{"formula": "thermal ALD of Rh on Rh(111) from Rh(acetylacetonate)(CO)2, followed by N2O", "case": "doses: 10 Pa for 2 s then 100 Pa for 10 s, with 5 s purges, acac: acetylacetonate", "xc": "a mean-field microkinetic model on RPBE//rev-vdW-DF2 (worse than guessing on published processes)", "remark": "this model missed its lab check; the model has no sink for the precursor's carbon, so any that stays limits growth; self-limited growth", "net Rh growth per cycle (400 °C) [atoms/nm²]": 1.8}
{"formula": "thermal RhSi ALD (pulse order: RhCl3 → SiCl4 → H2, substrate: Si-terminated RhSi(011), prototype: MnP, axes: b < a < c)", "case": "doses: 10 Pa for 2 s then 100 Pa for 10 s then 100 Pa for 10 s, with 5 s purges", "xc": "a mean-field microkinetic model on optB88-vdW//rev-vdW-DF2 (worse than guessing on published processes)", "remark": "this model missed its lab check; growth from the precursor alone may be false; saturation is unsure, as dense layers rebuild the surface; no growth of RhSi; that may be false, as this functional puts deposition too far uphill; not yet steady", "net Rh growth per cycle (100 °C) [atoms/nm²]": 0.080, "net Si growth per cycle (100 °C) [atoms/nm²]": 0.00}